When BaTe2O6 [Cmcm] is calculated with r2SCAN, the density is 6.12 g/cc, the formation energy with respect to competing phases is -21 meV atom⁻¹ and the cohesive energy is 4.30 eV/atom.
When Cu29Se16 [Pm, No. 6] is calculated with r2SCAN, the density is 6.70 g/cc, the formation energy with respect to competing phases is 44 meV atom⁻¹, the cohesive energy is 3.53 eV/atom and the Fermi-level density of states is 0.34 per eV per atom.
We ran r2SCAN on HfAl2Ge [I4/mmm] and found that its density is 7.50 g/cc, its formation energy with respect to competing phases is 33 meV atom⁻¹, its cohesive energy is 4.74 eV/atom and its Fermi-level density of states is 0.36 per eV per atom.
We ran r2SCAN on Pt2Te3 [R-3c] and found that its density is 10.24 g/cc, its formation energy with respect to competing phases is 115 meV atom⁻¹, its cohesive energy is 3.94 eV/atom and its Fermi-level density of states is 0.45 per eV per atom.
When Sc5Ir4Ga [Cmmm, No. 65] is calculated with r2SCAN, the density is 10.43 g/cc, the formation energy with respect to competing phases is 2 meV atom⁻¹, the cohesive energy is 6.18 eV/atom and the Fermi-level density of states is 0.20 per eV per atom.
We ran r2SCAN on CoGaSn [R-3m, No. 166] and found that its density is 8.06 g/cc, its cohesive energy is 3.59 eV/atom and its Fermi-level density of states is 0.66 per eV per atom.
We ran r2SCAN on MnGa3Nb11WO36 [P1, No. 1] and found that its density is 5.54 g/cc and its formation energy with respect to competing phases is 80 meV atom⁻¹.
When Sr3Mg4Si4 [I4/mmm, No. 139] is calculated with r2SCAN, the density is 2.93 g/cc, the formation energy with respect to competing phases is 6 meV atom⁻¹, the cohesive energy is 3.24 eV/atom and the Fermi-level density of states is 0.07 per eV per atom.
We ran r2SCAN on HgIn15O24 [P2/c, No. 13] and found that its density is 7.24 g/cc, its formation energy with respect to competing phases is 26 meV atom⁻¹ and its cohesive energy is 4.35 eV/atom.
We ran HSEsol on Cu7GaAl6O14 [R-3, No. 148] and found that its density is 5.41 g/cc and its formation energy with respect to competing phases is 3 meV atom⁻¹.
When Ta3WSi4As4 [P4mm, No. 99] is calculated with LDA, the density is 10.28 g/cc, the formation energy with respect to competing phases is 49 meV atom⁻¹ and the Fermi-level density of states is 0.27 per eV per atom.
We ran r2SCAN on Ti7TaAu8 [P4mm, No. 99] and found that its density is 12.85 g/cc, its formation energy with respect to competing phases is 16 meV atom⁻¹, its cohesive energy is 4.69 eV/atom and its Fermi-level density of states is 0.48 per eV per atom.